We ran HSEsol+SOC on the (010) surface of Pb5STe4 (C2/m) (6.7 Å film) and found that its ionization energy is 4.7 eV.
When a MnPd₄(001) slab (I4/m, #87) (t_film = 5.9 Å) is calculated with r²SCAN (remark: not the ground state), the net moment is 1.0 μB/atom.